Calculated properties

Q: What does LDA give for cubic CsCdCl$_{3}$ (space group #221) (under biaxial strain of +1% in the (001) plane)?
A: The strain energy is 1.011 meV atom⁻¹ and the avg. in-plane stress (+ = tension) is 0.824 GPa.

Q: What does PBE+D3(BJ) give for BiTeCl (space group #186) (under biaxial strain of -0.8% in the (0001) plane)?
A: The wavenumber of the lowest-lying optical phonon at the Brillouin zone centre (negative if imaginary) is 21.86 1/cm.

Task: estimate the PBEsol result for Zn$_{3}$Se$_{2}$ (space group #99).
Answer: mass per unit volume 4.374 g/cm³, average nearest-neighbor distance 2.679 Å, lattice parameter along the a axis 3.998 Å, cell parameter along the c axis 8.408 Å and first-shell ⟨d⟩ at the Zn site 3.170 Å

Q: What does HSEsol give for ordered SnZrS$_{0.5}$Se$_{3.5}$ (space group #156)?
A: The calculated energy band gap is 0.98 eV.

Task: estimate the r2SCAN result for MoRe (space group #35) (remark: doubtful: it includes the strain energy of another functional's geometry).
Answer: formation energy per atom 0.10 eV per atom

Q: What does PBE give for Pd$_{2}$In (space group #194)?
A: The density of electronic states g(E) within roughly 0.2 eV on either side of the Fermi level is 0.378 states/eV per atom.

Q: What does PET-OMAD-S (machine-learned potential) give for ReO3-type WO$_{3}$ (under biaxial strain of -2% in the (110) plane) (remark: without LO-TO splitting)?
A: The highest phonon wavenumber at q = 0 (without LO–TO splitting) is 670 1/cm.

Q: What does PBE give for Co$_{3}$NiSi$_{8}$ (space group #166) (under biaxial strain of -2% in the (10$\bar{1}$0) plane)?
A: The lattice strain Δd/d$_{0}$ of the (10$\bar{1}$0) planes is 1.857 %.